DFT results

r²SCAN+U gives hexagonal yttrium manganite [P6<sub>3</sub>cm] (at T = 300 K) a lattice thermal conductivity (a) of 8.9 W/(m K), a lattice thermal conductivity (b) of 8.9 W/(m K) and a lattice thermal conductivity (c) of 13 W/(m K).